Computed values

Calculations on a shorted capacitor of polar (Pca21) Hf0.5Zr0.5O2 (001) between W(110) electrodes (8 cation planes thick, ordered alloy, bcc W strained to fit the film, abrupt single-domain model, polarization counted from cubic fluorite, with Ti in place of all the outermost cations at its top interface, polarized away from the top interface) with r²SCAN+rVV10 (remark: not checked against measurements) yield a shift of the top interface's electron barrier from the stoichiometric interface's of 0.24 eV.